orthorhombic LaMg3Ag intermetallic [Pnma, #62]; DFT (r2SCAN); volume 25.3 Å³ per atom
tetragonal Ba2PtIn7 intermetallic [P-4m2, #115]; DFT (r2SCAN); nearest neighbours (In–In) 2.81 Å; nearest neighbours (Pt–In) 2.81 Å; nearest neighbours (Ba–Pt) 3.73 Å
tetragonal Ca2Zn7Ga intermetallic [P-4m2, #115]; DFT (r2SCAN); bulk modulus 62 GPa
tetragonal YIr4Zn8 intermetallic [I4/mmm, #139]; DFT (r2SCAN); resistivity times mean free path along worst axis 19.2 ×10⁻¹⁶ Ω m²
monoclinic Zn2Ti3O8 (zinc titanium oxide) [C2/m, #12]; r²SCAN with spin–orbit coupling; valence spin splitting 0.00 meV; valence spin splitting coefficient α 0.00 eV Å; conduction spin splitting 0.00 meV; conduction spin splitting coefficient α 0.00 eV Å
hexagonal Sc2Fe3Al intermetallic [P63/mmc, #194]; DFT (r2SCAN); states at the Fermi level per eV per atom of its element (Sc 3d) 0.55; states at the Fermi level per eV per atom of its element (Fe 3d) 0.57; states at the Fermi level per eV per atom of its element (Al 3p) 0.49
monoclinic La3Ir4Ga7 intermetallic [C2/m, #12]; DFT (r2SCAN); unscreened plasma energy of free electrons 3.25 eV; least unscreened plasma energy over polarisations 2.25 eV; lowest plasmon 14.36 eV; plasmonic quality −ε1/ε2 at 633 nm 0.05; sunlight absorbed by an opaque piece 41 %; daylight through a 10 nm film 23 %
triclinic Na2YHgF8 (sodium yttrium mercury fluoride) [P-1, #2]; r²SCAN shifted to the HSE06 gap; refractive index at long wavelengths 1.68; electronic permittivity 2.83; refractive index at 589 nm 1.87; birefringence at long wavelengths 0.324; birefringence at 589 nm 0.561; onset of direct absorption at 1 per μm 2.23 eV
monoclinic TlCuAlF6 (thallium copper aluminum fluoride) [C2, #5]; DFT (r2SCAN); nearest neighbours (Al–F) 1.79 Å; nearest neighbours (Cu–F) 1.90 Å; nearest neighbours (Tl–F) 2.76 Å
monoclinic FeLi2P2O7 [P21, #4]; r²SCAN+U; field gradient Vzz (Fe) 20.4 ×10²¹ V/m²; field gradient's asymmetry (Fe) 0.17
orthorhombic Li4CoF7 (lithium cobalt fluoride) [Imm2, #44]; r²SCAN+U; energy above hull 42 meV/atom; density 2.61 g/cm³
orthorhombic RbH4Cl [Pmmn, #59]; DFT (r2SCAN); distance to the next valence band 0.00 eV
monoclinic La3Mg7Zn4 intermetallic [C2/m, #12]; DFT (r2SCAN); states at the Fermi level per eV per atom of its element (La 5d) 1.62; states at the Fermi level per eV per atom of its element (La 4f) 0.11; states at the Fermi level per eV per atom of its element (Zn 3d) 0.007
orthorhombic Sc3RuIn intermetallic [Fmmm, #69]; DFT (r2SCAN); bulk modulus 78 GPa
cubic Au2PdSn intermetallic [F-43m, #216]; DFT (r2SCAN); unscreened plasma energy of free electrons 7.16 eV; lowest plasmon 11.26 eV; plasmonic quality −ε1/ε2 at 633 nm 0.08; sunlight absorbed by an opaque piece 32 %; daylight through a 10 nm film 28 %; mean interband ε2 from 800 to 2500 nm 25
orthorhombic Ag4ZnGa intermetallic [Pmm2, #25]; DFT (r2SCAN); electrons per atom (filled shells, Ga 4p) 2.6; band centre from the Fermi level (filled shells, Ga 4p) -3.51 eV
Sr2CaAg3 [P-3m1]; DFT (r2SCAN); volume 28.2 Å³ per atom
trigonal RuIrF6 (ruthenium iridium fluoride) [P312, #149]; hybrid DFT (HSE06); calculated least direct gap 2.46 eV
hexagonal TmGdH2Cl4 [P-6m2, #187]; r²SCAN+rVV10; distance to the next valence band of its spin 0.22 eV
tetragonal La2Ni3PdSb4 (lanthanum nickel palladium antimonide) [P-4m2, #115]; DFT (r2SCAN); states at the Fermi level per eV per atom of its element (La 5d) 0.35; states at the Fermi level per eV per atom of its element (La 4f) 0.086; states at the Fermi level per eV per atom of its element (Ni 3d) 0.46; states at the Fermi level per eV per atom of its element (Pd 4d) 0.24; states at the Fermi level per eV per atom of its element (Sb 5s) 0.026; states at the Fermi level per eV per atom of its element (Sb 5p) 0.26
monoclinic InAsTe3 [P21/m, #11]; r²SCAN+rVV10; shear modulus 17.0 GPa; Young's modulus 43.3 GPa; Poisson ratio 0.27; density 6.32 g/cm³; hydrostatic bulk modulus 29.2 GPa; universal anisotropy index 0.65
monoclinic C13H16O4S [P21, #4]; hybrid DFT (HSE06); calculated least direct gap 4.83 eV; calculated band gap with spin-orbit coupling 4.79 eV
tetragonal Y2IrPd intermetallic [P4/mmm, #123]; DFT (r2SCAN); resistivity times mean free path along worst axis 10.9 ×10⁻¹⁶ Ω m²
hexagonal Mg2Fe3Ge (magnesium iron germanide) [P63/mmc, #194]; DFT (r2SCAN); mean interband ε2 from 800 to 2500 nm 34
monoclinic Sr2VN3 (strontium vanadium nitride) [C2/c, #15]; DFT (r2SCAN); hole mass (at 32° from a) 0.90 m_e; hole mass (at 32° from the normal to the ab plane) 1.6 m_e; hole mass (along b) 4.3 m_e
tetragonal CrSr2O3Br [P4/nmm, #129]; r²SCAN+U+rVV10; volume 16.4 Å³ per atom
ZnAlAsSe [R3m]; DFT (r2SCAN); elastic constant (C11) 127 GPa; elastic constant (C12) 44.5 GPa; elastic constant (C13) 36.7 GPa; elastic constant (C33) 137 GPa; elastic constant (C44) 32.9 GPa; elastic constant (C14) -11.8 GPa
hexagonal Hf6ZnGa2 intermetallic [P-62m, #189]; DFT (r2SCAN); mean Bader basin volume (Hf) 18.4 Å³; mean Bader basin volume (Zn) 20.6 Å³; mean Bader basin volume (Ga) 22.9 Å³
MnSO3 [R-3]; r²SCAN+U; mean spins with what they induce (Mn) 5 μB
LaAu4Al8Si [P4mm]; DFT (r2SCAN); interband ε2 (3 eV) 15; interband ε2 (5 eV) 7.1
La2GdMg3Pt2Au [Amm2]; DFT (r2SCAN); electrons per atom (filled shells, Gd 4f) 7.1; band centre from the Fermi level (filled shells, Gd 4f) -5.61 eV; electrons per atom (filled shells, Pt 5d) 9.0; band centre from the Fermi level (filled shells, Pt 5d) -3.44 eV; electrons per atom (filled shells, Au 5d) 9.7; band centre from the Fermi level (filled shells, Au 5d) -5.21 eV
Sr2CuIn3 [Fmmm]; DFT (r2SCAN); colour CIELAB (L*) 76; colour CIELAB (a*) 7; colour CIELAB (b*) 7; colour CIELAB (C*) 10